Computed values

PET-MAD-S 1.6 (machine-learned potential) gives antiperovskite Sc3InN (Pm-3m) (-2% uniaxial strain along [111]) a lowest zone-center optical phonon frequency (negative if imaginary) of 149.4 cm⁻¹.
DFT (PBEsol) gives MgZnSiO4 (Cmc21) an effective mass of electrons of 0.33 m_e.
DFT-LDA gives monoclinic AlCaZn (C2/m) a density of states N(E) averaged over approximately EF ± 0.2 eV of 0.482 states/eV per atom.
DFT-LDA gives hexagonal B6Hf2Ti (P6/mmm) a V/N of 9 A^3/atom.
WC predicts that tetragonal Cu2GaSi (P4/mmm) (remark: doubtful) has a mean Fermi speed of 8.946 10⁵ m/s.
DFT-LDA gives Li2SOH2 (Pmn21) an effective mass of electrons of 0.52 m_e.
HSE06 hybrid DFT predicts that orthorhombic cobalt monogermanide (Pnma) has a density of states N(E) averaged over approximately EF ± 0.4 eV of 0.342 states/eV per atom and a maximum zone-centre phonon frequency ω_max of the modelled cell of 317.1 cm⁻¹.
DFT (PBEsol) predicts that tetragonal Ni3W (I4/mmm) (at 5 GPa) has a V/N of 11 A^3/atom.
HSE06 hybrid DFT predicts that Na2TiTeO6 (R-3) has a V/N of 11 A^3/atom.
M06-SX predicts that hexagonal GeSi (P-6m2) has a V/N of 21 A^3/atom.
HSE06 hybrid DFT predicts that Mg2CdZnO4 (P-4m2) (-1% uniaxial strain along [001]) has a calculated band gap of 2.9 eV.
LAK gives beta-ZrSi (Cmcm) a density of states N(E) averaged over approximately EF ± 0.2 eV of 0.262 states/eV per atom and a mean Fermi speed of 5.160 10⁵ m/s.
HSE06 hybrid DFT gives orthorhombic BeSe2Zn (Pmn21) a calculated band gap of 3.4 eV.
CAM-B3LYP+SOC predicts that monoclinic Br6F3Lu2Y (C2/m) (+1% uniaxial strain parallel to [001]) has a calculated minimum direct band gap of 8.068 eV.
HSE06 hybrid DFT gives tetragonal MgNOSc (P4/mmm) a calculated band gap of 2.0 eV.
SevenNet-0 (machine-learned potential) predicts that orthorhombic O4PbZn2 (Cmmm) has a V/N of 13 A^3/atom.